DFT results

Within ωB97X-D3(BJ), gaseous ZrH(NHMe)3⁻ (doublet, anion of: hydridotris(methylamido)zirconium) (remark: the ion is at best metastable) is found to have a lowest Hirshfeld spin population on one methylamido ligand of 0.06 and a highest Hirshfeld spin population on one methylamido ligand of 0.08.

gaseous ZrH(NHMe)3⁺ (doublet, cation of: hydridotris(methylamido)zirconium) was studied in ωB97X-D3(BJ), where its lowest Hirshfeld spin population on one methylamido ligand equals 0.01 and its highest Hirshfeld spin population on one methylamido ligand equals 0.91.

gaseous AsH(NHMe)2⁺ (doublet, cation of: bis(methylamino)arsine) was studied in ωB97X-D3(BJ), where its lowest Hirshfeld spin population on one methylamido ligand equals 0.07 and its highest Hirshfeld spin population on one methylamido ligand equals 0.61.